Computed values

## W₂MoSi₆ in Fmmm, #69
DFT (PBEsol) results
lattice parameter a: 4.523 Å
b-axis lattice constant: 7.814 Å
cell length c: 13.57 Å
mass per unit volume: 8.757 g/cm3
average distance from each atom to its closest neighbor: 2.589 Å
minimum nearest-neighbour distance: 2.582 Å

## Ge2PbC3 in P3m1
DFT-LDA results
remark: doubtful: it includes the strain energy of another functional's geometry
formation energy: 0.92 eV/atom

## Nb₂WCN₂ in Amm2, #38, (010)-oriented surface, 8.8 Å thick
SevenNet-l3i5 (machine-learned potential) results
E_surf: 2.30 J m-2

## rock-salt TiN in Fm-3m, (001) surface, 8.4 Å film
DFT-LDA results
work function φ: 3.20 eV
expt.: TiN (Fm-3m): work function = 3.74 eV (approximate value)